First-principles data

[PBEsol] the Ni adatom on Ni/Si-terminated δ-Ni2Si(011), ideal cut, lowest-energy termination (remark: not checked against measurements; may depend on the cell's size; may not be converged with the cell's size; this ideal face wouldn't be stable in equilibrium): E_f,eff (300 °C, stoichiometric bulk reference) = -0.43 eV